DFT results

the reaction RhCl(CO)2* + Si* → Rh(CO)2* + SiCl* on Rh(100) was studied in rev-vdW-DF2 (remark: a lower path, on which other bonds change too, may exist), where its transition-state Rh–Cl bond length for the bond being broken equals 2.33 Å, its Cl···Si distance in the TS geometry (bond making) equals 3.16 Å, its ν_imag of the transition state (magnitude, slab frozen) equals 60 cm^-1, its q_ads(TS), net Bader charge equals 0.45 e and its ZPE correction to E_a,fwd equals 0.00 eV.
Within r2SCAN, HfO2 (polar orthorhombic Pca2₁) doped with Sr on 3.12% of the cation sublattice and charge-balanced by vacancies on 1.56% of O sites ((001) film at +2% biaxial strain, one quasi-random Hf31SrO63 cell, uniform polarization reversal with the polar and spacer layers swapping roles) (remark: not checked against measurements) is found to have an energy barrier to polarisation reversal, ΔE_b of 14.0 meV per formula unit, an energy difference between the reversed and initial states at fixed dopant positions of 11.4 meV per formula unit and a ½ΔP on switching, c-axis component of 39.3 μC/cm².
Within LDA, the layered Ruddlesden-Popper perovskite Sr4Ti3O10 ((001) film clamped to the lattice of LaNiO3, space group Cmce, the ideal Ruddlesden-Popper cell's axes a ≤ b) (remark: the same calculation in r2SCAN+rVV10 missed its lab check; the Ruddlesden-Popper cell can't hold tilts that may lower it; r2SCAN+rVV10 missed a lab check of how strain shifts anatase's soft mode) is found to have a soft phonon frequency for polarization along a of 162 cm^-1, a soft phonon frequency for polarization along b of 162 cm^-1, a soft-mode frequency along the c axis of 211 cm^-1, a relative contribution of the soft mode to the lattice dielectric constant along a of 0.20, a ratio of the soft-mode dielectric strength to the ionic permittivity along b of 0.20 and a Δε_soft/ε_ion along c of 0.43.
Within PBEsol on r2SCAN geometries, Ir diffusing by the vacancy mechanism in titanium disilicide (TiSi2) (No. 70) (on Ti's site, paired with a vacancy of Ti, axes a < b < c) (remark: not checked against measurements) is found to have a solute–vacancy binding enthalpy at 0 K (positive when the pair is bound) of 0.46 eV.